Q: What does DFT (LDA) give for Ca2Ni2Zn (space group #71) (+0.8% (100) biaxial strain)?
A: The density of states within about 0.2 eV of the Fermi level is 0.515 states/eV per atom.